Computed values

compound	case	method	remark	ground-state q_Bader(C) [e]	QTAIM charge of C in the presence of the core hole, including the hole's charge [e]	change in adsorbate Bader electron population from the ground state to the core-hole state (overestimates electron transfer)
hydroxylated m-HfO2(-111) with 2.3 terminal OH, 2.3 bridging OH and 2.3 H2O per nm²	C atom (in C2H6Al; bonded to 3 H and Al; C-Al 1.96 Å) of the adsorbed product of the step O-H* + AlMe3 → O-AlMe2* + CH4, areal coverage of 0.76 per square nanometer	r2SCAN on r2SCAN+rVV10 geometries	the product may have lower forms	-0.74	-1.35	0.09